PBE0-D3(BJ) gives gaseous WO(OH)4 a closest W-O separation between the central atom and its ligands of 1.684 angstrom, a longest W–O distance from central atom to ligand of 1.927 angstrom, a central W atomic charge from intrinsic atomic orbitals of 2.06 e and a net Bader charge on the W center of 3.11 e.